{"compound": "cluster of 4 Pd atoms on the bare RuAl(110) surface", "system": "lowest-energy structure lying parallel to the surface", "method": "DFT (PBEsol)", "minimum Pd–Pd distance within the cluster [Å]": 2.81, "d_min(Al_surf) [Å]": 2.40, "cluster net charge from Bader analysis [e]": -2.14, "cluster-projected net spin moment, Hirshfeld scheme [μ_B]": 0.0, "adhesion energy relative to the free cluster frozen in its supported geometry (positive = bound) [eV]": 12.16}
{"compound": "a 4-atom Pd cluster on bare TaC(100)", "system": "lowest flat-lying form", "method": "r2SCAN+rVV10", "minimum Pd–Pd distance within the cluster [Å]": 2.77, "d_min(C_surf) [Å]": 2.00, "cluster net charge from Bader analysis [e]": -1.05, "cluster-projected net spin moment, Hirshfeld scheme [μ_B]": 0.0, "adhesion energy relative to the free cluster frozen in its supported geometry (positive = bound) [eV]": 11.07}